Computed values

PBEsol predicts that In2AlAsSb2 [F222] (+1.5% biaxial strain in the (001) plane) has a density of states within about 0.2 eV of the Fermi level of 0.411 states/eV per atom, an energy relative to the unstrained cell of 3.780 meV/atom and a mean in-plane stress, positive in tension of 1.685 GPa.